Calculated properties

With PBEsol on HSE06 geometries, we obtain for a Ge dangling bond (backed by three Ge) (charge 0; spin moment 1 μB; 1.4 Å into the Ge from the interface; nearest its centre are Ge at 0.0 Å, Ge at 2.5 Å and Ge at 2.5 Å) in a stack of GeO2 film on the Ge(001) substrate (remark: atoms' shifts narrowly missed their lab check; one small model of the interface) an initial-state Ge 2p binding-energy shift caused by the defect (one atom 4.2 Å from the defect's centre, the higher in value of 2 sorts there) of 0.06 eV and an initial-state O 1s binding-energy shift caused by the defect (one atom 4.2 Å from the defect's centre) of 0.02 eV.